r2SCAN run on c-BN, (110)-oriented surface finished: surface energy = 2.98 J/m^2
G0W0 from r2SCAN (with r2SCAN's spin-orbit coupling added) run on KGe2N3 (space group No. 36) finished: smallest direct bandgap in single-shot GW (G₀W₀) with spin–orbit effects = 3.58 eV, calculated G₀W₀+SOC gap difference Eg(direct) − Eg(fundamental) = 0.00 eV
r2SCAN+rVV10 run on In8As7P (space group F-43m) finished: volume = 27.8 A^3/atom
r2SCAN+rVV10 run on Gd4Zr3O12 (space group No. 2) finished: magnetic moment per atom = 0.00 Bohr magnetons per atom